Simulation summary

When F_O (site 4 of 8) in TiV2NbO8 (#6) (1/16 substitution) is calculated with PBEsol, the electronic DOS in a window of about ±0.4 eV centered on the Fermi energy is 0.410 states/eV per atom, the spin polarization near the Fermi level is 43.25 %, the total spin magnetic moment of the cell is 6.404 Bohr magnetons and the maximum local spin moment is 1.265 Bohr magnetons.
When Mn2Fe10CoNi (#38) is calculated with SOGGA (remark: doubtful), the electronic DOS in a window of about ±0.4 eV centered on the Fermi energy is 1.244 states/eV per atom, the spin polarization near the Fermi level is 1.59 % and the maximum local spin moment is 2.240 Bohr magnetons.
When S_N in Y6In2NO (#225) (25% S doping) is calculated with vdW-DF3-opt2, the electronic DOS in a window of about ±0.4 eV centered on the Fermi energy is 0.511 states/eV per atom.
We ran r²SCAN on Y2FePt3Ge4 (#115) and found that its electronic DOS in a window of about ±0.4 eV centered on the Fermi energy is 0.443 states/eV per atom.